With r2SCAN, we obtain for β-NaS (remark: doubtful: it includes the strain energy of another functional's geometry) an energy relative to the P-62m phase of -2.82 meV per atom.